First-principles data

We ran TASK on H interstitial near the amorphous HfO2/amorphous In2O3 interface (on the a-In2O3 side, 0.6 Å from interface 1, bonds: 1 O at charge +1, 2 Hf and 1 In at charge -1) (remark: one site in one model; one charge is only metastable; its depth differs with its charge; the same calculation in HSE06 missed its lab check) and found that its Fermi level above the amorphous In2O3 VBM at which charge states +1 and 0 have equal formation energy is 4.90 eV and its Fermi level above the amorphous In2O3 VBM at which charge states +1 and -1 have equal formation energy is 2.78 eV.